Calculated properties

Calculations on GeSi (space group Cm, monoclinic) with DFT (PBEsol) yield a calculated smallest direct gap of 0.720 eV.
With PBE+D3(BJ), we obtain for Al<sub>3</sub>B<sub>5</sub>N<sub>4</sub>P<sub>4</sub> (space group Cm, monoclinic) (ε_[100] = -3%, uniaxial) a longest distance from Al to its first shell of neighbours of 2.389 Å and a mean transverse strain of 0.524 %.
With r2SCAN meta-GGA, we obtain for AlAs<sub>2</sub>Ga (space group P3m1, trigonal) a calculated smallest direct gap of 1.342 eV.
Calculations on GeSi<sub>3</sub> (space group P3m1, trigonal) ((10-10) in-plane biaxial strain of +2%, no out-of-plane cell relaxation) with GFN1-xTB (tight binding) yield an energy relative to the unstrained cell of 10.07 meV/atom and a mean in-plane stress, positive in tension of 3.360 GPa.
Calculations on CGePbSn (space group P3m1, trigonal) (P = 4 GPa) with rev-vdW-DF2 yield a lattice constant a of 3.549 Å, a lattice constant c of 15.85 Å, a density of 7.886 g/cm³, a mean distance to the nearest neighbour of 2.418 Å, a shortest distance from C to its first shell of neighbours of 2.127 Å and a longest distance from C to its first shell of neighbours of 2.247 Å.
Calculations on F<sub>7</sub>GeTl<sub>3</sub> (space group P4/mbm, tetragonal) with PET-MAD-S 1.6 (machine-learned potential) yield a volume of 17.1 Å³ per atom.
With DFT (PBEsol), we obtain for HgMgTe<sub>3</sub>Zn (space group C222, orthorhombic) a hole mass (harmonic mean over directions) of 0.172 m_e and an energy relative to the Imm2 order of -0.298 meV/atom.
Calculations on MoS<sub>2</sub>Se<sub>2</sub>W (space group P-3m1, trigonal) (ε_[1-100] = -1%, uniaxial) with r²SCAN+D3(BJ) yield a lattice constant a of 3.211 Å, a lattice constant c of 25.45 Å, a density of 7.288 g/cm³, a mean distance to the nearest neighbour of 2.439 Å, a shortest distance from Mo to its first shell of neighbours of 2.399 Å and a longest distance from Mo to its first shell of neighbours of 2.520 Å.
Calculations on wurtzite InP (space group P6<sub>3</sub>mc, hexagonal) with DFT-LDA yield a transverse speed of sound in a polycrystal of 2.624 km/s and an elastic Debye temperature of 300.0 K. Measurements on InP (cubic, F-43m) find a Debye temperature of 420 K (300 K). Measurements on InP (zincblende, F-43m) find a transverse speed of sound of 3.103 km/s (300 K, one of two shear modes).
Calculations on GeMg<sub>2</sub>O<sub>6</sub>Si (space group R3, rhombohedral) with DFT (PBEsol) yield a mean electron mass of 0.40 electron masses.
Calculations on C<sub>2</sub>GeSi<sub>3</sub> (space group Cmc2<sub>1</sub>, orthorhombic) with PET-MAD-S 1.6 (machine-learned potential) yield a bulk modulus of 154 GPa.
Calculations on O<sub>8</sub>Ti<sub>3</sub>Zr (space group C222, orthorhombic) with DFT (PBEsol) yield a calculated smallest direct gap of 2.238 eV.
Calculations on Br<sub>5</sub>CoCs<sub>3</sub> (space group I4/mcm, tetragonal) (+2% isotropic strain within the (001) plane) with DFT-LDA yield a calculated band gap of 0.60 eV.
Calculations on RbSb<sub>2</sub> (space group C2/m, monoclinic) with TPSS (remark: doubtful: it includes the strain energy of another functional's geometry) yield an energy of formation of -0.32 eV per atom.
With DFT (PBEsol), we obtain for ZrTi2N3 (space group Immm) (+1% biaxial strain in the (010) plane) a density of states within about 0.2 eV of the Fermi level of 0.429 states/eV per atom.
With DFT (PBEsol), we obtain for InO<sub>2</sub>PZn<sub>2</sub> (space group I4/mmm, tetragonal) an energy of formation of -0.75 eV per atom.
Calculations on RuNiAl3 (space group I4mm) (-2% biaxial strain in the (110) plane) with DFT (PBE) yield a volume of 13.0 Å³ per atom.
Calculations on InN<sub>2</sub>Sc (space group P4/nmm, tetragonal) with DFT (PBEsol) yield a hole mass (harmonic mean over directions) of 0.495 m_e.
With RPBE+D3, we obtain for zinc-blende AsGa (space group F-43m, cubic) a calculated smallest direct gap of 0.381 eV. Experiment gives it a band gap of 1.42 eV (sphalerite, 298 K).
With DFT (PBEsol), we obtain for AlInNSb (space group Cm, monoclinic) (+1% isotropic strain within the (010) plane) a density of states within about 0.2 eV of the Fermi level of 0.232 states/eV per atom and a mean in-plane stress, positive in tension of 0.715 GPa.
Calculations on NaCu3Ru2S6 (space group C2/m) with MS2 (remark: doubtful: it includes the strain energy of another functional's geometry) yield an energy of formation of -0.24 eV per atom.
With DFT (PBEsol), we obtain for Al<sub>2</sub>NP (space group P3m1, trigonal) an energy of formation of -0.71 eV per atom.
With DFT-LDA, we obtain for TiCo6Ge6 (space group P6/mmm) (-2% biaxial strain in the (11-20) plane) a density of states within about 0.4 eV of the Fermi level of 0.773 states/eV per atom.
Calculations on an ultrathin sheet of Cl<sub>3</sub>Ga<sub>4</sub>N<sub>3</sub> (+2% uniaxial strain along the shortest lattice vector) with HSE06@PBE yield a calculated smallest direct gap of 3.791 eV.
With DFT (PBEsol), we obtain for Ge<sub>2</sub>Na (space group P-3m1, trigonal) a density of states within about 0.2 eV of the Fermi level of 0.457 states/eV per atom, a mean Fermi velocity of 5.040 10⁵ m/s, a shear modulus (Hill average) of 16.90 GPa, a Young's modulus (Hill average) of 43.05 GPa, an elastic constant C11 of 90.00 GPa and an elastic constant C12 of 24.77 GPa.
Calculations on Cd6Te5Se (space group P31m) (+1.6% biaxial strain in the (0001) plane) with DFT (PBE) yield a hole mass (harmonic mean over directions) of 0.139 m_e, an energy relative to the unstrained cell of 3.212 meV/atom and a mean in-plane stress, positive in tension of 1.019 GPa.
Calculations on SeTe<sub>2</sub>Zn<sub>3</sub> (space group P3m1, trigonal) with Stillinger-Weber (force field) yield an elastic constant C44 of 22.29 GPa, a Poisson's ratio (Hill average) of 0.324, a longitudinal speed of sound in a polycrystal of 4.289 km/s, a transverse speed of sound in a polycrystal of 2.188 km/s and an elastic Debye temperature of 245.1 K.
Calculations on rutile O<sub>2</sub>V with DFT (PBEsol) yield a density of states within about 0.2 eV of the Fermi level of 0.502 states/eV per atom and a spin polarisation near the Fermi level of 82.88 %.
Calculations on CMoNNb (space group Pm, monoclinic) (in the unit cell of TaNbCN) with DFT (PBEsol) yield a calculated band gap of 0.00 eV.
Calculations on Ge<sub>2</sub>STe (space group Cm, monoclinic) (P = 6 GPa) with r2SCAN meta-GGA yield a longest distance from S to its first shell of neighbours of 2.531 Å and a change in volume of -12.90 %.
With DFT (PBEsol), we obtain for Al<sub>3</sub>Ga<sub>3</sub>La<sub>2</sub>Pd<sub>4</sub> (space group P6/mmm, hexagonal) ((10-10) in-plane biaxial strain of +2%, no out-of-plane cell relaxation) a mean distance to the nearest neighbour of 2.730 Å, a shortest distance from Al to its first shell of neighbours of 2.606 Å and a longest distance from Al to its first shell of neighbours of 2.770 Å.
Calculations on Al<sub>4</sub>CoCuNi<sub>2</sub> (space group Pmmm, orthorhombic) (ε_[010] = +2%, uniaxial) with PW91 yield a density of states within about 0.2 eV of the Fermi level of 0.458 states/eV per atom.